Simulation summary

Calculations on NaAuBaSe2 (P2/c) with LDA yield a theoretical band gap of 1.82 eV.

Calculations on SiN3Cl (P21/m) with HSE yield a theoretical band gap of 2.85 eV.

With LDA, we obtain for Ga3NO3 (R-3m) a theoretical band gap of 1.89 eV.

Calculations on aluminum orthophosphate (AlPO4) (P21) ((001) in-plane biaxial strain of +2.4%) with HISS yield a theoretical band gap of 8.20 eV. As measured, unstrained AlPO4 (phase not stated) has an optical gap of 8.1 eV.

With LAK, we obtain for CaMnS2O8 (C2/m) a theoretical band gap of 3.98 eV.

With evGW0@r2SCAN, we obtain for Ba4TeO3 (Pm-3m) a theoretical band gap of 2.53 eV.

With HSE, we obtain for PdAgSn4 (P4/mmm) a theoretical band gap of 0.00 eV.

With HSE, we obtain for ScPdP (F-43m) a theoretical band gap of 0.95 eV.

With r2SCAN+D3(BJ), we obtain for PdSe2Br6 (P-1) (P = 3 GPa) a theoretical band gap of 1.04 eV.

With r²SCAN, we obtain for W2NbCN2 (Imm2) (using the Ta2NbCN2 cell parameters) a theoretical band gap of 0.00 eV.

Calculations on Sc2ZnAg (Fm-3m) with HSEsol yield a theoretical band gap of 0.00 eV.

With HSE, we obtain for In4AlP3As2 (R3m) a theoretical band gap of 1.15 eV.

With AM05, we obtain for In2GaAlSb3As (P1) (remark: doubtful: the gap is so narrow that the bands may be crossed or inverted) a theoretical band gap of 0.07 eV.

Calculations on Nb5In (P4/mmm) (+2.4% biaxial strain in the (001) plane) with AM05 yield a theoretical band gap of 0.00 eV.

With HSE, we obtain for HfSnGe2O8 (Cmmm) a theoretical band gap of 3.70 eV.

With GGA-PBEsol, we obtain for Cs3RbAu2P2 (Pm) ((001) in-plane biaxial strain of +1.5%) a theoretical band gap of 0.70 eV.

Calculations on Na2Li2CaP2 (R-3m) (uniaxial strain ∥ [1-100]: -0.8%) with RS-DDH yield a theoretical band gap of 2.05 eV.

Calculations on LuAl (Pm-3m) with GGA-PBEsol yield a theoretical band gap of 0.00 eV.

Calculations on Zr2Pd (I4/mmm) (using the Ti2Pd cell parameters) with GGA-PBEsol yield a theoretical band gap of 0.00 eV.

Calculations on aluminium sulphide (Al2S3) (Pbcn) with GGA-PBEsol yield a theoretical band gap of 2.77 eV. Measurements on Al2S3 (α, P61) find a band gap of 4.1 eV (300 K).

Calculations on Ba2ZnWSe6 (Fm-3m) with r²SCAN yield a theoretical band gap of 0.00 eV.

With HSE, we obtain for AgBGeO4 (I-4) a theoretical band gap of 3.69 eV.

With r²SCAN, we obtain for GaAl2P3 (P3m1) (-2.4% uniaxial strain along [0001], other dimensions held) a theoretical band gap of 1.70 eV.

With PBEsol+DMFT, we obtain for ZrRh5 (P2/m) a theoretical band gap of 0.00 eV.